Calculated properties

| crystal | symmetry | functional | result |
|---|---|---|---|
| orthorhombic lithium superoxide | - | DFT (r2SCAN) | wavenumber of the softest optical phonon 159 cm^-1 |
| V7SbO20 | P1 | r2SCAN+rVV10 | wavenumber of the softest optical phonon -50 cm^-1 |
| tetragonal NpWO6 | I4/m, No. 87 | r2SCAN+U | wavenumber of the softest optical phonon -44 cm^-1 |
| orthorhombic HfO(SeO3) | Pnma, No. 62 | r2SCAN+D4 | wavenumber of the softest optical phonon 27 cm^-1; highest Γ-point phonon frequency including LO–TO splitting 976 cm^-1; total width Δω of the hyperbolic spectral ranges 686 cm^-1; lowest polar transverse optical phonon frequency ωTO 110 cm^-1 |
| monoclinic Pb3SnGe4Te8 | Cm, No. 8 | r2SCAN+rVV10 | wavenumber of the softest optical phonon 32 cm^-1; highest Γ-point phonon frequency including LO–TO splitting 156 cm^-1 |
| rhombohedral Na2MgMnF6 | R3, No. 146 | r2SCAN+U | wavenumber of the softest optical phonon 126 cm^-1 |
| tetragonal AlTa2O6 | P42/mnm, No. 136 | DFT (r2SCAN) | wavenumber of the softest optical phonon 85 cm^-1 |
| tetragonal CuFe2InSe4 | I-42m, No. 121 | r2SCAN+U | wavenumber of the softest optical phonon 59 cm^-1 |
| orthorhombic Ba2FeSbS5 | Pnma, No. 62 | r2SCAN+rVV10 | wavenumber of the softest optical phonon 48 cm^-1 |
| trigonal Ba3Sc2IrO9 | P-3m1, No. 164 | DFT (r2SCAN) | wavenumber of the softest optical phonon -45 cm^-1 |
| rhombohedral YMg9 | R-3m, No. 166 | DFT (r2SCAN) | wavenumber of the softest optical phonon 35 cm^-1; vibrational frequency of yttrium moving in phase with its own copies 69 cm^-1 |
| Ba4In10Sn13 | I-43m | DFT (r2SCAN) | wavenumber of the softest optical phonon 19 cm^-1; highest Γ-point phonon frequency without LO–TO splitting 184 cm^-1; vibrational frequency of barium moving in phase with its own copies 36 cm^-1 |
| tetragonal PrY4PtAu4Ga30 | P4/m, No. 83 | DFT (r2SCAN) | wavenumber of the softest optical phonon 22 cm^-1; highest Γ-point phonon frequency without LO–TO splitting 269 cm^-1; vibrational frequency of yttrium moving in phase with its own copies 66 cm^-1 |
| cubic GdW2O6N | Pa-3, No. 205 | DFT (r2SCAN) | wavenumber of the softest optical phonon 25 cm^-1 |
| rhombohedral PuWO6 | R-3, No. 148 | r2SCAN+U | wavenumber of the softest optical phonon 115 cm^-1 |
| glaserite-type K3HoV2O8 | - | DFT (r2SCAN) | wavenumber of the softest optical phonon 30 cm^-1; width of the negative-permittivity region between 770 and 1250 cm⁻¹ 46 cm^-1 |
| Na6Fe3(PO4)4 | P-1 | r2SCAN+U | wavenumber of the softest optical phonon 30 cm^-1 |
| tetragonal TaVO5 | P4/n, No. 85 | r2SCAN+U+rVV10 | wavenumber of the softest optical phonon 72 cm^-1; highest Γ-point phonon frequency including LO–TO splitting 1027 cm^-1; width of the negative-permittivity region between 770 and 1250 cm⁻¹ 95 cm^-1 |
| rhombohedral SrLa2Si2O8 | R-3m, No. 166 | r2SCAN+rVV10 | wavenumber of the softest optical phonon -71 cm^-1; highest Γ-point phonon frequency including LO–TO splitting 1052 cm^-1 |
| cubic Sr2CrVO6 | Fm-3m, No. 225 | r2SCAN+U | wavenumber of the softest optical phonon 76 cm^-1 |
| orthorhombic GeO(SeO3) | Pnma, No. 62 | r2SCAN+D4 | wavenumber of the softest optical phonon 42 cm^-1; highest Γ-point phonon frequency including LO–TO splitting 914 cm^-1; total width Δω of the hyperbolic spectral ranges 531 cm^-1; lowest polar transverse optical phonon frequency ωTO 184 cm^-1 |
| rhombohedral CaSn3Te4 | R3m, No. 160 | r2SCAN+rVV10 | wavenumber of the softest optical phonon 26 cm^-1; highest Γ-point phonon frequency including LO–TO splitting 176 cm^-1 |
| Ba4NiO5 | Immm | r2SCAN+U | wavenumber of the softest optical phonon 56 cm^-1; lowest polar transverse optical phonon frequency ωTO 56 cm^-1; width of the negative-permittivity region between 30 and 330 cm⁻¹ 44 cm^-1 |
| triclinic Na4MgFe3(PO4)4 | P-1, No. 2 | r2SCAN+U | wavenumber of the softest optical phonon 61 cm^-1 |
| hexagonal Sc3Pt8In19 | P63/mmc, No. 194 | DFT (r2SCAN) | wavenumber of the softest optical phonon 27 cm^-1; highest Γ-point phonon frequency without LO–TO splitting 202 cm^-1; vibrational frequency of scandium moving in phase with its own copies 139 cm^-1 |
| monoclinic CuAlF5 | C2/c, No. 15 | r2SCAN+U+rVV10 | wavenumber of the softest optical phonon 44 cm^-1 |
| rhombohedral Bi2SiTe4 | R-3m, No. 166 | r2SCAN+rVV10 | wavenumber of the softest optical phonon 19 cm^-1; highest Γ-point phonon frequency including LO–TO splitting 231 cm^-1 |
| monoclinic Na4SrFe3(PO4)4 | Pm, No. 6 | r2SCAN+U | wavenumber of the softest optical phonon 58 cm^-1 |
| trigonal tungsten sulfoselenide | P31m, No. 157 | r2SCAN+rVV10 | wavenumber of the softest optical phonon 70 cm^-1; highest Γ-point phonon frequency including LO–TO splitting 419 cm^-1 |
| orthorhombic ScVCoB6 | Pbam, No. 55 | DFT (r2SCAN) | wavenumber of the softest optical phonon 167 cm^-1; highest Γ-point phonon frequency without LO–TO splitting 1028 cm^-1; r.m.s. frequency √⟨ω²⟩ of the vibrational modes 571 cm^-1 |
| Sr2HfSi2O8 | R-3m | r2SCAN+rVV10 | wavenumber of the softest optical phonon -157 cm^-1; highest Γ-point phonon frequency including LO–TO splitting 1193 cm^-1 |
| monoclinic Cu2SiF8 | C2/m, No. 12 | r2SCAN+U+rVV10 | wavenumber of the softest optical phonon 83 cm^-1 |